DFT results

Calculations on As1 Cd2 Cl1 [I-42d, No. 122] with HSE yield a theoretical direct band gap of 1.478 eV.

With HSE, we obtain for Sn3GeSi6 [R3m] (+1.12% shear strain between [0001] and [11-20]) a theoretical direct band gap of 0.428 eV.